r2SCAN predicts that BaLaGaO₄ in P2₁2₁2₁ has a κ_ph,a (300 K, r2SCAN BTE) of 2.07 W/m·K, a κ_ph(300 K) parallel to b from the Peierls–Boltzmann equation at the r²SCAN level of 1.98 W/m·K, a lattice thermal conductivity along the c axis at 300 K (BTE, r2SCAN) of 2.07 W/m·K, a thermal-conductivity-weighted median phonon mean free path at 300 K from r2SCAN BTE calculations of 24.4 nm, a direction-averaged phonon thermal conductivity of the isotopically pure crystal at 300 K from the Boltzmann transport equation with r2SCAN of 2.05 W/m·K and a r2SCAN BTE 4ph share of heat-carrying phonon scattering at T = 300 K of 7.0 %.

r2SCAN gives Sc₄Ti₃O₁₂ in P1̄ a κ_ph,a (300 K, r2SCAN BTE) of 3.05 W/m·K, a κ_ph(300 K) parallel to b from the Peierls–Boltzmann equation at the r²SCAN level of 3.72 W/m·K, a lattice thermal conductivity along the c axis at 300 K (BTE, r2SCAN) of 3.32 W/m·K, a thermal-conductivity-weighted median phonon mean free path at 300 K from r2SCAN BTE calculations of 14.2 nm, a direction-averaged phonon thermal conductivity of the isotopically pure crystal at 300 K from the Boltzmann transport equation with r2SCAN of 3.42 W/m·K and a r2SCAN BTE 4ph share of heat-carrying phonon scattering at T = 300 K of 13.2 %.

r2SCAN gives monoclinic ZrO2 in P21/c a κ_ph,a (300 K, r2SCAN BTE) of 9.85 W/m·K, a κ_ph(300 K) parallel to b from the Peierls–Boltzmann equation at the r²SCAN level of 11.65 W/m·K, a lattice thermal conductivity along the c axis at 300 K (BTE, r2SCAN) of 9.04 W/m·K, a thermal-conductivity-weighted median phonon mean free path at 300 K from r2SCAN BTE calculations of 25.1 nm, a direction-averaged phonon thermal conductivity of the isotopically pure crystal at 300 K from the Boltzmann transport equation with r2SCAN of 10.37 W/m·K and a r2SCAN BTE 4ph share of heat-carrying phonon scattering at T = 300 K of 4.4 %. As measured, ZrO2 (P21/c) has a thermal conductivity of 7.1 W/(m K) (monoclinic, ceramic, 298 K, undoped) and a thermal conductivity of 7.1 W/(m K) (monoclinic, ceramic, 298 K).

r2SCAN predicts that Ag₂CdGeTe₄ in I4̄ has a κ_ph,a (300 K, r2SCAN BTE) of 1.08 W/m·K, a κ_ph(300 K) parallel to b from the Peierls–Boltzmann equation at the r²SCAN level of 1.08 W/m·K, a lattice thermal conductivity along the c axis at 300 K (BTE, r2SCAN) of 1.11 W/m·K, a thermal-conductivity-weighted median phonon mean free path at 300 K from r2SCAN BTE calculations of 61.5 nm, a direction-averaged phonon thermal conductivity of the isotopically pure crystal at 300 K from the Boltzmann transport equation with r2SCAN of 1.10 W/m·K and a r2SCAN BTE 4ph share of heat-carrying phonon scattering at T = 300 K of 27.4 %.

r2SCAN gives CaIn₁₀O₁₆ in R3m a κ_ph,a (300 K, r2SCAN BTE) of 5.89 W/m·K, a κ_ph(300 K) parallel to b from the Peierls–Boltzmann equation at the r²SCAN level of 5.89 W/m·K, a lattice thermal conductivity along the c axis at 300 K (BTE, r2SCAN) of 5.34 W/m·K, a thermal-conductivity-weighted median phonon mean free path at 300 K from r2SCAN BTE calculations of 55.5 nm, a direction-averaged phonon thermal conductivity of the isotopically pure crystal at 300 K from the Boltzmann transport equation with r2SCAN of 5.71 W/m·K and a r2SCAN BTE 4ph share of heat-carrying phonon scattering at T = 300 K of 4.4 %.

r2SCAN predicts that BeSiSbP in Cc has a κ_ph,a (300 K, r2SCAN BTE) of 48.26 W/m·K, a κ_ph(300 K) parallel to b from the Peierls–Boltzmann equation at the r²SCAN level of 45.66 W/m·K, a lattice thermal conductivity along the c axis at 300 K (BTE, r2SCAN) of 50.37 W/m·K, a thermal-conductivity-weighted median phonon mean free path at 300 K from r2SCAN BTE calculations of 544.4 nm, a direction-averaged phonon thermal conductivity of the isotopically pure crystal at 300 K from the Boltzmann transport equation with r2SCAN of 49.31 W/m·K and a r2SCAN BTE 4ph share of heat-carrying phonon scattering at T = 300 K of 5.0 %.

r2SCAN predicts that Sc2WO6 in P42/mnm has a κ_ph,a (300 K, r2SCAN BTE) of 10.43 W/m·K, a κ_ph(300 K) parallel to b from the Peierls–Boltzmann equation at the r²SCAN level of 10.43 W/m·K, a lattice thermal conductivity along the c axis at 300 K (BTE, r2SCAN) of 9.58 W/m·K, a thermal-conductivity-weighted median phonon mean free path at 300 K from r2SCAN BTE calculations of 51.5 nm, a direction-averaged phonon thermal conductivity of the isotopically pure crystal at 300 K from the Boltzmann transport equation with r2SCAN of 10.19 W/m·K and a r2SCAN BTE 4ph share of heat-carrying phonon scattering at T = 300 K of 7.1 %.

r²SCAN+rVV10 gives Mg2Sn2SbP3 in C2 a κ_ph,a (300 K, r2SCAN BTE) of 11.64 W/m·K, a κ_ph(300 K) parallel to b from the Peierls–Boltzmann equation at the r²SCAN level of 9.67 W/m·K, a lattice thermal conductivity along the c axis at 300 K (BTE, r2SCAN) of 11.29 W/m·K, a thermal-conductivity-weighted median phonon mean free path at 300 K from r2SCAN BTE calculations of 215.3 nm, a direction-averaged phonon thermal conductivity of the isotopically pure crystal at 300 K from the Boltzmann transport equation with r2SCAN of 11.16 W/m·K and a r2SCAN BTE 4ph share of heat-carrying phonon scattering at T = 300 K of 9.0 %.

r2SCAN predicts that Ba₃As₂P in P6̄2m has a κ_ph,a (300 K, r2SCAN BTE) of 2.41 W/m·K, a κ_ph(300 K) parallel to b from the Peierls–Boltzmann equation at the r²SCAN level of 2.41 W/m·K, a lattice thermal conductivity along the c axis at 300 K (BTE, r2SCAN) of 2.42 W/m·K, a thermal-conductivity-weighted median phonon mean free path at 300 K from r2SCAN BTE calculations of 26.8 nm, a direction-averaged phonon thermal conductivity of the isotopically pure crystal at 300 K from the Boltzmann transport equation with r2SCAN of 2.42 W/m·K and a r2SCAN BTE 4ph share of heat-carrying phonon scattering at T = 300 K of 5.6 %.

r2SCAN predicts that NaNdW₂O₈ in I4̄ has a κ_ph,a (300 K, r2SCAN BTE) of 2.29 W/m·K, a κ_ph(300 K) parallel to b from the Peierls–Boltzmann equation at the r²SCAN level of 2.29 W/m·K, a lattice thermal conductivity along the c axis at 300 K (BTE, r2SCAN) of 1.79 W/m·K, a thermal-conductivity-weighted median phonon mean free path at 300 K from r2SCAN BTE calculations of 12.4 nm, a direction-averaged phonon thermal conductivity of the isotopically pure crystal at 300 K from the Boltzmann transport equation with r2SCAN of 2.13 W/m·K and a r2SCAN BTE 4ph share of heat-carrying phonon scattering at T = 300 K of 6.8 %.

r2SCAN predicts that ordered Ga₀.₅Al₀.₅Sb in R3m has a κ_ph,a (300 K, r2SCAN BTE) of 42.01 W/m·K, a κ_ph(300 K) parallel to b from the Peierls–Boltzmann equation at the r²SCAN level of 42.01 W/m·K, a lattice thermal conductivity along the c axis at 300 K (BTE, r2SCAN) of 38.55 W/m·K, a thermal-conductivity-weighted median phonon mean free path at 300 K from r2SCAN BTE calculations of 850.3 nm, a direction-averaged phonon thermal conductivity of the isotopically pure crystal at 300 K from the Boltzmann transport equation with r2SCAN of 41.77 W/m·K and a r2SCAN BTE 4ph share of heat-carrying phonon scattering at T = 300 K of 16.8 %.

r2SCAN predicts that Mg₂WO₅ in Cmcm has a κ_ph,a (300 K, r2SCAN BTE) of 5.19 W/m·K, a κ_ph(300 K) parallel to b from the Peierls–Boltzmann equation at the r²SCAN level of 2.31 W/m·K, a lattice thermal conductivity along the c axis at 300 K (BTE, r2SCAN) of 2.67 W/m·K, a thermal-conductivity-weighted median phonon mean free path at 300 K from r2SCAN BTE calculations of 8.4 nm, a direction-averaged phonon thermal conductivity of the isotopically pure crystal at 300 K from the Boltzmann transport equation with r2SCAN of 3.40 W/m·K and a r2SCAN BTE 4ph share of heat-carrying phonon scattering at T = 300 K of 18.2 %.

r2SCAN gives Mg₂NiTa₂O₈ in C2/c (remark: without scattering by spins) a κ_ph,a (300 K, r2SCAN BTE) of 4.84 W/m·K, a κ_ph(300 K) parallel to b from the Peierls–Boltzmann equation at the r²SCAN level of 5.05 W/m·K, a lattice thermal conductivity along the c axis at 300 K (BTE, r2SCAN) of 6.48 W/m·K, a direction-averaged phonon thermal conductivity of the isotopically pure crystal at 300 K from the Boltzmann transport equation with r2SCAN of 5.48 W/m·K and a highest principal lattice thermal conductivity (LTC) at 300 K from an r2SCAN phonon BTE calculation of 6.53 W/m·K.

r2SCAN gives Mg3SeS2 in Cc a κ_ph,a (300 K, r2SCAN BTE) of 14.26 W/m·K, a κ_ph(300 K) parallel to b from the Peierls–Boltzmann equation at the r²SCAN level of 12.11 W/m·K, a lattice thermal conductivity along the c axis at 300 K (BTE, r2SCAN) of 14.37 W/m·K, a thermal-conductivity-weighted median phonon mean free path at 300 K from r2SCAN BTE calculations of 103.9 nm, a direction-averaged phonon thermal conductivity of the isotopically pure crystal at 300 K from the Boltzmann transport equation with r2SCAN of 14.08 W/m·K and a r2SCAN BTE 4ph share of heat-carrying phonon scattering at T = 300 K of 8.3 %.

r2SCAN predicts that pyrochlore La₂Sn₂O₇ has a κ_ph,a (300 K, r2SCAN BTE) of 7.44 W/m·K, a κ_ph(300 K) parallel to b from the Peierls–Boltzmann equation at the r²SCAN level of 7.44 W/m·K, a lattice thermal conductivity along the c axis at 300 K (BTE, r2SCAN) of 7.44 W/m·K, a thermal-conductivity-weighted median phonon mean free path at 300 K from r2SCAN BTE calculations of 118.1 nm, a direction-averaged phonon thermal conductivity of the isotopically pure crystal at 300 K from the Boltzmann transport equation with r2SCAN of 7.47 W/m·K and a r2SCAN BTE 4ph share of heat-carrying phonon scattering at T = 300 K of 5.0 %.

r²SCAN+rVV10 gives calcite-type AlBO3 in R-3c a κ_ph,a (300 K, r2SCAN BTE) of 48.37 W/m·K, a κ_ph(300 K) parallel to b from the Peierls–Boltzmann equation at the r²SCAN level of 48.37 W/m·K, a lattice thermal conductivity along the c axis at 300 K (BTE, r2SCAN) of 45.33 W/m·K, a thermal-conductivity-weighted median phonon mean free path at 300 K from r2SCAN BTE calculations of 40.4 nm, a direction-averaged phonon thermal conductivity of the isotopically pure crystal at 300 K from the Boltzmann transport equation with r2SCAN of 48.06 W/m·K and a r2SCAN BTE 4ph share of heat-carrying phonon scattering at T = 300 K of 3.1 %.